DFT results

Within transition-state theory on optB88-vdW//r2SCAN+rVV10 (no better than guessing on published processes), the initial uptake of tricarbonyl(2,3-dimethylbutadiene)ruthenium after the inhibitor aniline (100 Pa; a layer with a one-molecule gap in each cell wherever it stays) on Ru(0001) (bare) against a-Si₃N₄ terminated by NH₂ at 4.3 per nm² and NH at 4.3 per nm² (partial pressure of the precursor: 10 Pa) (remark: r2SCAN+rVV10 missed its lab check on sticking probabilities; first steps on ideal surfaces, not a film's selectivity; one patch of a glass that a learned potential made; the slab has a lower form; this approach missed its lab check on selectivity; uptake on Ru(0001) may be too high) is found to have a log10[uptake rate on Ru(0001) / uptake rate on Si₃N₄] at 150 °C of 14.2, a log10[uptake rate on Ru(0001) / uptake rate on Si₃N₄] at 250 °C of 12.3 and a log10[uptake rate on Ru(0001) / uptake rate on Si₃N₄] at 350 °C of 11.0.